| crystal | symmetry | method | density [g/cc] | mean nearest-neighbour distance [Å] | unit-cell parameter a [Å] | mean distance d_avg of the 8 nearest atoms from the Tl site [Å] |
|---|---|---|---|---|---|---|
| ScPtCuTl | F-43m | r²SCAN | 12.10 | 2.829 | 6.534 | 2.829 |